Calculated properties

| crystal | space group | system | method | ionization potential (IP) [eV] |
|---|---|---|---|---|
| (11-20) Sr2PH surface | P3m1 | 8.8 Å thick film | HSE | 3.59 |